First-principles data

Task: estimate the G0W0 from HSE06 result for AuLi5As2 in Pmma (start: HSE06).
Answer: smallest direct quasiparticle gap from G0W0 on top of HSE06 1.41 eV and excess of the smallest direct quasiparticle bandgap over the fundamental one in one-shot GW from HSE06 0.96 eV